First-principles data

triclinic Co₂BPSe₆ [P1̄]
functional: r2SCAN+rVV10
ΔHf: -0.26 eV/atom

orthorhombic Co₅Y [Imma]
functional: r2SCAN meta-GGA
ΔHf: -0.08 eV/atom

monoclinic La₇B [P2₁/m]
functional: r2SCAN meta-GGA
volumetric mass density: 5.95 g/cm3
cohesion energy: 4.32 eV/atom
Fermi-level density of states: 0.95 per eV per atom

hexagonal Sc₂Zn₃N₄ [P6₃/mmc]
functional: r2SCAN meta-GGA
ΔHf: -0.98 eV/atom

triclinic ZrSc₂CoO₆ [P1]
functional: r2SCAN+U
volume per atom: 11.8 Å³ per atom

tetragonal Ta₆GeBi [P4/mmm]
functional: r2SCAN meta-GGA
volumetric mass density: 15.44 g/cm3
energy relative to competing phases: 197 meV/atom
cohesion energy: 6.71 eV/atom
Fermi-level density of states: 0.43 per eV per atom

YAu2O4 [C2/c]
functional: HSE06 hybrid DFT
calculated minimum direct band gap: 1.96 eV

orthorhombic Ag₃Pd₁₁Si₆ [Pmc2₁], spin-paired calculation
functional: r2SCAN meta-GGA
volume per atom: 14.7 Å³ per atom

hexagonal Al₃Be₆MgCa₂P₉ [P6₃]
functional: r2SCAN meta-GGA
incompressibility: 75 GPa

Pd2HgPb [Fm-3m]
functional: r2SCAN meta-GGA
ΔHf: -0.20 eV/atom

monoclinic V₃SrNSe₄ [P2/m]
functional: HSE06 hybrid DFT
volume per atom: 21.1 Å³ per atom

monoclinic ordered YRhHg₁.₅Zn₂.₅ [Pm]
functional: r2SCAN meta-GGA
calculated Eg: 0.00 eV

Fe3Co2 [R-3m]
functional: r2SCAN meta-GGA
incompressibility: 209 GPa

hexagonal SnNiCo [P6₃/mmc]
functional: r2SCAN meta-GGA
ΔHf: 0.02 eV/atom

monoclinic ordered W₀.₂₅Mo₀.₇₅O₂ [C2/m]
functional: r2SCAN+U
volumetric mass density: 7.02 g/cm3
Fermi-level density of states: 0.034 per eV per atom

monoclinic MnNiBi₂Sr₂Ge₂O₁₂ [Cc]
functional: r2SCAN meta-GGA
modulus of rigidity (G): 72 GPa
elastic modulus (E): 183 GPa

hexagonal BiY₂Se [P6₃/mmc]
functional: r2SCAN meta-GGA
volume per atom: 27.7 Å³ per atom

tetragonal Ga₂RhFe [I4/mmm], double counting: fixed, bands: r2scan, kelvin: 600
functional: r2SCAN+DMFT at 600 K with a fixed double counting, paramagnetic
DMFT gap in the paramagnetic phase: 0.0 eV
largest persistent on-site moment along one axis in the paramagnetic DMFT solution: 1.30 μB

Mo3ReO12 [P1]
functional: r2SCAN+U
modulus of rigidity (G): 56.5 GPa
elastic modulus (E): 115 GPa

ScWP2 [P1]
functional: r2SCAN+rVV10
ΔHf: -0.99 eV/atom

orthorhombic CoVNb [Imma]
functional: r2SCAN meta-GGA
magnetic moment per atom: 0.00 Bohr magnetons per atom

hexagonal RhYSb (0001) [P6₃mc]
functional: r2SCAN meta-GGA
surface energy γ: 1.32 J/m2

rhombohedral Mo₃GaO₆ [R3̄]
functional: r2SCAN meta-GGA
ΔHf: -1.88 eV/atom

Ga2HfO3 [P21/c]
functional: r2SCAN meta-GGA
volume per atom: 14.6 Å³ per atom